Simulation summary

HSE06 gives a V_O–NH complex near the a-SiO2/a-InGaZnO4 interface (model 2) (1.3 Å into the amorphous InGaZnO4 from interface 2) (remark: one site in one model; includes a wider rearrangement of the stack; an unsure charge correction; its depth differs with its charge; this method missed its lab check) a thermodynamic transition level ε(+3/+2) relative to the valence band maximum of amorphous InGaZnO4 of 1.40 eV. HSE06 predicts that an N vacancy near the interface of Si3N4 on Si(001) (3.7 Å into the amorphous Si3N4 from interface 1, at a site bonded to 3 Si) (remark: one site in one model; this method missed its lab check) has a thermodynamic charge-state transition energy (+1/0) from the top of the silicon valence band of 0.60 eV, a trap depth below the Si conduction band, +1/0 transition of 0.53 eV, a thermodynamic transition level ε(+1/0) relative to the valence band maximum of amorphous Si3N4 of 2.03 eV, a separation between the amorphous Si3N4 conduction-band edge and the +1/0 trap level, EC − Et of 2.42 eV, a thermodynamic charge-state transition energy (0/-1) from the top of the silicon valence band of 0.75 eV and a trap depth below the Si conduction band, 0/-1 transition of 0.38 eV. PBEsol gives the band of the torsion of OH bonded to Si (the lower in wavenumber of 2 such; 2 modes per cell) at the reacting site after the step O-SiHCl2* + H2O → O-SiHCl(OH)* + HCl (earlier: SiHCl3 binds at O-H and loses Cl as HCl) on amorphous SiO2 with 4.1 OH per nm² (1.5 nm² cell) (remark: not checked against measurements; one small patch, and a learned potential made the glass; the product may have lower forms; less sure, as it couples to atoms that were held) a surface-normal component of the infrared intensity per cell of 81 km/mol. r2SCAN gives C on S's site next to interstitial H in 2H-WS2 (P63/mmc) (2H polytype, at the measured lattice, charge -1, C3v symmetry, local vibrational mode: the 2nd highest of 4, a bend or wag of H across its bond to C, 2-fold degenerate) a harmonic frequency of 875 cm^-1, a wavenumber ν̃ in the harmonic approximation from the smaller displacement set of the XC functional comparison of 878 cm^-1 and a harmonic vibrational wavenumber after ¹²C → ¹³C isotopic substitution of the defect's C of 872 cm^-1. HSE06-D3//r²SCAN+rVV10 gives H2O2 adsorbed on the hydroxylated monoclinic ZrO2 (-111) surface (4.5 bridging OH/nm²) (coverage 0.75 per nm², intact) (remark: not checked against measurements; at best metastable, as a reacted form is lower in r2SCAN+rVV10; a bond of the surface opens) a ΔE_ads (negative means binding) of -1.40 eV. r²SCAN + transition-state theory with r²SCAN vibrations gives aluminum–lutetium divacancy in Al3Lu (Pm-3m) (remark: this method missed its lab check on diffusion in compounds; a lower path may exist) a log10 Dd (Dd in cm²/s, diffusivity of the defect itself, T = 300 °C) of -19.1. DLPNO-CCSD(T)/CBS//B3LYP-D4 plus ωB97M-V/SMD solvation predicts that the aqueous cleavage of the Ge-Si bond of GeH3-SiH3 (a cluster model of SiGe) by F⁻ (3 further explicit waters, etchant at 1 mol/L, direct path with no adduct) (remark: this method missed its lab check) has a G(reactant complex) − G(separated reactants) at 25 °C of 35.6 kJ/mol, a Gibbs energy of the first intermediate relative to the separated reactants (with the bond broken and a new group on the center, 25 °C) of 173.1 kJ/mol, a relative free energy of the bond-cleaved second intermediate bearing a new group on its center (25 °C, sum of isolated reactants set to zero) of 171.3 kJ/mol, a free energy of the third activated complex (H transfer) relative to the sum of the individual reactant free energies at 25 °C of 181.6 kJ/mol and a free energy of the product complex with respect to the isolated reactants at 25 °C of 52.2 kJ/mol. RPBE ΔSCF on r²SCAN+rVV10 geometries predicts that a surface Cu atom (bonded to 9 Cu, and to P of the adsorbate; 0.1 Å above the adsorbate-free surface's top heavy atom) beside intact adsorbed PMe3 on clean (111) surface of copper (coverage 1.14 per nm²) (remark: its lab check passed, but had no case like this) has an EB(Cu 2p3/2) (EF = 0, calibrated to one experimental line) of 933.10 eV and a Cu 2p3/2 relative binding energy (substrate line set to zero) of 0.29 eV. scalar-relativistic r²SCAN predicts that a free pair of neutral ruthenium and tin atoms (lowest electronic state found) has a HOMO energy at 1.4 Å of -3.88 eV, a HOMO energy at 1.5 Å of -3.83 eV, a HOMO energy at 1.6 Å of -3.54 eV, a HOMO energy at 1.8 Å of -4.35 eV, a HOMO energy at 2 Å of -4.37 eV and a HOMO energy at 2.2 Å of -4.23 eV. r²SCAN+rVV10 gives the short-circuited WN(0001)/Pca2_1-HfO2(001)/WN(0001) heterostructure with each electrode terminated by its N plane (8 cation planes thick, NiAs-type WN strained to fit the film, abrupt single-domain model, polarization counted from cubic fluorite) (remark: not checked against measurements; the electrode is strained by up to 6.7%; an electrode reconstructed) an out-of-plane electric field in the film (negative when opposite to the polarization) of 15.0 MV/cm. r²SCAN+rVV10 gives polar orthorhombic ZrO2 (space group 29) with a cation-site Ge fraction of 6.25% ((001) film at -3% biaxial strain, one quasi-random Zr30Ge2O64 cell, uniform polarization reversal with the polar and spacer layers swapping roles) (remark: not checked against measurements) a transition-state energy for polarization switching, relative to the initial polar state of 25.6 meV per formula unit, an energy of the switched state referenced to the as-built state, dopants staying on the same sites of 0.0 meV per formula unit and a ferroelectric polarization Ps along c, half of the total reversal 2P_s of 55.2 μC/cm². HSE06 gives interstitial Si in zinc-blende GaP (F-43m) (with the pure elements as reservoirs) (remark: a lower state may be missing; the guest may have taken a host atom's site; not checked against measurements) a defect formation energy of the 0 charge state for EF at the valence band edge of 4.88 eV, a defect formation energy of the -1 charge state for EF at the valence band edge of 6.50 eV and a defect formation energy of the -2 charge state for EF at the valence band edge of 8.27 eV. transition-state theory on RPBE//r²SCAN+rVV10 gives the etch step (*Ge)2GeCl2 + HCl(g) → (*Ge)GeCl3 + *GeH (HCl breaking the Ge-Ge back bond; once the site has reacted with 1 Cl2) on Ge(100)-(2×1) passivated with one Cl per dimer atom (two per dimer) (1.28 nm² cell) (remark: r2SCAN+rVV10 missed its lab check on barriers; a lower path may exist; includes the strain of a crowded layer) a log10 r (r in s⁻¹ per free site) from the gas phase at 1 Torr, 25 °C of -17.0, a log10 r (r in s⁻¹ per free site) from the gas phase at 1 Torr, 250 °C of -8.2 and a log10 r (r in s⁻¹ per free site) from the gas phase at 1 Torr, 600 °C of -3.5. binary-encounter-Bethe (BEB) theory on Hartree-Fock orbitals with an ωB97M-V threshold predicts that gaseous TaCl4(OtBu) (name: (tert-butoxo)tetrachlorotantalum) (remark: not checked against measurements; its ionization threshold is unsure; Hartree-Fock's electronic state may differ from DFT's) has a total EI cross section (12 eV) of 0.182 Å², a total EI cross section (15 eV) of 2.10 Å², a total EI cross section (20 eV) of 8.16 Å², a total EI cross section (30 eV) of 17.0 Å², a total EI cross section (50 eV) of 24.6 Å² and a total EI cross section (70 eV) of 26.4 Å². HISS gives O interstitial in amorphous In-Ga-Zn-O (In:Ga:Zn = 1:2:1) (at a site where it rests at charge 0 as a peroxide ion, with O bonded to Zn at 2.00 Å, Zn at 2.03 Å, Zn at 2.14 Å, and O bonded to Ga at 2.03 Å) (remark: a learned potential made the glass; not checked against measurements, and a related check on crystals missed; a single hole may be bound too weakly; one site in one model) a (0/-) charge transition level below the CBM of 0.79 eV, a (-/2-) charge transition level below the CBM of 2.18 eV, a (0/-) charge transition level above the VBM of 2.98 eV and a (-/2-) charge transition level above the VBM of 1.59 eV. CCSD(T)//ωB97X-D3(BJ) predicts that the gas-phase dissociation LaH(vinyl)2 → La(vinyl)2 + H (remark: not checked against measurements) has a bond cleavage energy at 0 K of 2.94 eV. optB88-vdW//rev-vdW-DF2 gives chlorine-assisted abstraction CH3OH* + Cl* → CH3O* + HCl* on Rh(111) precovered with 6.0 Cl per nm² (1.01 nm² cell) (remark: the same calculation in rev-vdW-DF2 missed its lab check on clean surfaces' barriers) an activation energy relative to the separately adsorbed reactants of 1.58 eV and an Ea of the reverse step, with the products adsorbed apart as the reference of 0.49 eV. HSE06 gives a Pt_Si center in β-Si3N4 (charge -3, spin 1/2, about C1 symmetry, nucleus: N with 3 Si at 1.70 to 1.82 Å, 3.02 Å from the atom with the most spin) a net p-electron spin within the atom's projector augmented-wave sphere of 0.006 electrons. RPBE ΔSCF on r²SCAN+rVV10 geometries gives a Ti atom (bonded to 4 N, and to Ru of the surface) of intact adsorbed Ti(NMe2)4 on clean (0001) surface of ruthenium (coverage 0.99 per nm²) (remark: not checked against measurements; less sure for a transition metal in a compound) a core-level Ti 2p3/2 binding-energy shift (relative to Ti bonded to 4 N in gaseous Ti(NMe2)4, after adding the adsorbate-free surface's work function) of -0.60 eV. HSE06 on r²SCAN+rVV10 geometries gives layered hexagonal (held flat) GaN with Zn on 12.5% of the cation sites and Ti on 12.5% of the cation sites (stress-free, one quasi-random Ga36Zn6Ti6N48 cell) (remark: not checked against measurements) an energy difference from the wurtzite phase, E − E_wurtzite of 335.7 meV per formula unit. LDA gives t-phase ZrO2 (space group P42/nmc) with 3.12 cation% Zn and 3.12 cation% Mo (stress-free, one quasi-random Zr30ZnMoO64 cell) (remark: not checked against measurements) a short lattice constant of the pseudocubic cell of 5.030 angstrom, a length of the middle pseudocubic axis of 5.034 angstrom and a longest pseudocubic lattice parameter of 5.110 angstrom. r2SCAN gives a K_Ga center in wurtzite GaN (net spin 1 μB at charge +1 and 2 μB at charge 0) (remark: the spin is unsure; may be a broken-symmetry spin state; this method missed its lab check) a (+/0) charge transition level above the VBM of 0.28 eV and a (+/0) charge transition level below the CBM of 2.09 eV. r²SCAN with HSE06 band edges + a polaron self-interaction correction predicts that As on Se's site in Zn4SeS3 (P-43m) (an ordered alloy, in the growth that favours it most, with chemical potentials relative to the elements of -0.22 eV for As and -1.48 eV for Se) (remark: not checked against measurements) has a defect formation energy of the 0 charge state for EF at the valence band edge of 1.14 eV. ωB97M-V//ωB97X-D3(BJ) predicts that the gas-phase dissociation SiCl2(py)⁺ → SiCl2⁺ + pyridine (py: pyridine) (remark: not checked against measurements) has a D(0 K) of 3.36 eV.